Simulation summary

ordered Mg0.4Zn0.6Se (Imm2) was studied in HSE06, where its density equals 4.364 g/cm³, its mean distance to the nearest neighbour equals 2.487 Å, its lattice constant a equals 4.092 Å, its lattice constant b equals 20.55 Å, its lattice constant c equals 5.789 Å and its mean distance from the Se site to its 4 nearest neighbours equals 2.511 Å.
Within HSE06+D3(BJ), C28H14O6 (P21/c) (at 4 GPa) is found to have a calculated band gap of 1.00 eV.
ScNaV2O7 (C2) was studied in DD-r²SCANH, where its calculated band gap equals 5.76 eV.
Within SCAN, NbNiRu2 (P4/mmm) (remark: doubtful: it includes the strain energy of another functional's geometry) is found to have a formation energy of -0.19 eV/atom.
Within r2SCAN, Rb2NiBrCl2I (Amm2) (remark: doubtful) is found to have an electron effective mass of 1.05 m_e.
GeLa3S2 (C2/c) was studied in HSE06, where its density of states within about 0.4 eV of the Fermi level equals 0.268 states/eV per atom.
Within PBEsol, V3Mn2ReCo3Pt3 (P-1) (remark: doubtful) is found to have a longest distance from Co to its first shell of neighbours of 2.630 Å.
CKN5O2 (Cc) was studied in r2SCAN (remark: doubtful), where its electron effective mass equals 5.36 m_e.
Within r2SCAN, FePt2Ni (Pmmm) is found to have a magnetic moment of 1.23 μB/atom.
Ta15Ti (Pm-3m) was studied in PET-OMat-S (machine-learned potential), where its volume equals 18.2 Å³/atom.
ordered BeHg0.5Zn0.5Te0.5Se1.5 (Cm) (+1.6% biaxial strain in the (001) plane, other dimensions held) was studied in PBEsol, where its calculated band gap equals 0.51 eV.
Within HSE06, AuSn3Sr (I4mm) is found to have a calculated band gap of 0.00 eV.
Within HSE06+D3(BJ), C12H8AgN5O3 (C2) (at 1.5 GPa) is found to have a calculated smallest direct gap of 3.146 eV and a hole mass (harmonic mean over directions) of 4.026 m_e.
MnTe4TiV (Cm) was studied in N12 (remark: not the ground state), where its calculated band gap equals 0.00 eV.
MnPtO4 (C2/m) was studied in SevenNet-l3i5+D3(BJ) (machine-learned potential), where its bulk modulus equals 62 GPa.
Within PBEsol+DMFT, Ni5LiP (P4/mmm) (+1.5% uniaxial strain along [110]) is found to have a largest lasting moment of a d shell in the paramagnet of 0.336 μB, a largest instantaneous moment of a d shell of 0.996 μB and a mass enhancement of the quasiparticles of 1.725.